Computed values

compound & space group & case & functional & specific surface energy [J/m^2] \\
\hline
H₁₀Hf₇O₁₂Ta₇ & P4̄m2, no. 115 & (106)-oriented surface & r2SCAN+rVV10 & 1.67 \\
Fe₆Mn₂Ta & R3̄, no. 148 & (21̄1̄3)-oriented surface & r²SCAN & 2.20 \\